First-principles data

1. Ac4Te5S (space group P21/m): HSE06 computed least direct gap 1.05 eV